First-principles data

PBEsol on HSE06 geometries predicts that interstitial Fe in 4H-SiC [P63mc] (4H polytype, charge +1, spin 3/2, about C3v symmetry, nucleus: C with 4 Si at 1.89 to 1.94 Å and 1 Fe at 2.36 Å, 2.36 Å from the atom with the most spin, mean of 3 alike) has a ¹³C isotropic hyperfine parameter a$_{iso}$ of 12.4 MHz, an axial component b of the carbon-13 hyperfine tensor (A∥ = a + 2b) of 2.52 MHz and a local spin population from Voronoi analysis of 0.051 electrons.